Calculated properties

Compound  Space group  Functional  Remark  ΔH_mix relative to MgCd3S2Te2 (Cm) and MgCd3Se2Te2 (Cm) [meV per atom]
ordered Mg0.25Cd0.75Se0.25S0.25Te0.5  Cm  B3PW91  doubtful: it includes the strain energy of another functional's geometry  0.267